Formula	Symmetry	Case	Functional	Remark	Density of electronic states g(E) within roughly 0.4 eV on either side of the Fermi level [states/eV per atom]
intermetallic Ta₄Rh₃	P6/mmm	-	HISS	doubtful: the average over energy may be far from the value at the Fermi level itself, and can even change the other way	0.537
Ge₄Si₉C	Cm	neutral silicon on the germanium site (Si_Ge) (next to 4 Si), supercell of 28 atoms	GGA-PBEsol	-	0.079